Calculated properties

## Si(111), with one OH on each top Si atom, removal of one surface atom as Si(g), 1.15 nm² supercell
rev-vdW-DF2//r2SCAN+rVV10 results
remark: not checked against measurements; an upper bound
removal energy at the easiest site found, with any ligands taken from the surface: 6.67 eV

## (112̄0) face of 4H-SiC, initially bare, after adsorbing 0.9 HCl per square nanometre, removal of one surface atom as SiCl(g), 1.07 nm² supercell
r2SCAN+rVV10 results
remark: not checked against measurements; an upper bound
removal energy at the easiest site found, with any ligands taken from the surface: 8.97 eV

## initially bare Rh(100), after adsorbing 10.5 Br per nm², removal of one surface atom as RhBr3(g), 1.15 nm² cell
rev-vdW-DF2//r2SCAN+rVV10 results
remark: not checked against measurements; a rebuilt layer, which a real surface needn't reach; an upper bound; r2SCAN+rVV10's magnetism here may be an artefact
removal energy at the easiest site found, with any ligands taken from the surface: 3.03 eV

## I-adsorbed Ge(100) (θ = 6.3 I/nm², clean starting surface: p(2×2), buckled dimers), removal of one surface atom as GeI(g), 1.28 nm² supercell
r2SCAN+rVV10 results
remark: not checked against measurements; an upper bound
removal energy at the easiest site found, with any ligands taken from the surface: 4.21 eV